First-principles data

At the r2SCAN level, a Zn atom (bonded to 4 O; 3.19 Å from the defect) at interstitial H (charge +1; as a hydroxyl; nearest metals Ga at 2.3 Å, In at 2.5 Å, In at 2.8 Å, In at 3.1 Å and Zn at 3.2 Å) in amorphous InGaZnO4 (cooled at 3 K/ps) (remark: such values missed their lab check; a learned potential made the glass) shows a C_Q(⁶⁷Zn) of -30.7 MHz and a quadrupolar asymmetry of 0.30.